{"compound": "tetragonal WO3", "space_group": "P4/ncc", "method": "r2SCAN", "ΔE relative to P-421m [meV per atom]": -0.11}